Computed values

- Mn substitution for Al at the (101)[010] symmetric tilt GB in CuAl₂ (θ phase), substituting for Al 1.6 Å from the boundary plane, one solute atom per 0.92 nm²: DFT-r2SCAN (remark: not checked against measurements; a lower structure of the clean boundary exists) energy of the segregated solute minus that of the solute on a substitutional site in bulk CuAl₂ -0.13 eV
- Cl substituting for Cu at the metastable form of the coincidence interface of Al-terminated θ-CuAl2(001) with N-terminated WC-type TaN(0001), substituting for Cu 1.8 Å from the interface plane, one solute atom per 1.08 nm², matched at 3:15 surface cells, rotated by 15°, TaN strained by 0.1% and -3.7%: DFT-r2SCAN (remark: not checked against measurements; an idealized interface, with no sites tried inside the TaN; the clean interface may be only metastable; a lower structure may exist; the solute relaxes over 1 Å off that site) energy of the segregated solute minus that of the solute on a substitutional site in bulk CuAl₂ -1.30 eV